Computed values

[r2SCAN with HSE06 band edges] alpha-CaSiN2, silicon interstitial, at the allowed chemical potentials that minimize its formation energy: formation energy with Fermi level in mid gap = 5.37 eV
[hybrid DFT (HSE06)] c-Si, substitutional boron dopant complexed with a substitutional boron dopant: transition level above valence band (0/-2) = 0.27 eV, transition level below conduction band (0/-2) = 0.87 eV